formula; symmetry; theory; remark; formation energy [eV per atom]
BGaAlP3; Imm2; PET-MAD-S 1.6 (machine-learned potential); -; -0.37
orthorhombic SbNbO4; Cmmm, No. 65; GGA-PBEsol; -; -2.05
trigonal Zn2PCl; P3m1, No. 156; PBE+D3; -; -0.46
tetragonal PbCdO2; P4/nmm, No. 129; MACE-MPA-0 (machine-learned potential); doubtful: it includes the strain energy of another functional's geometry; -1.06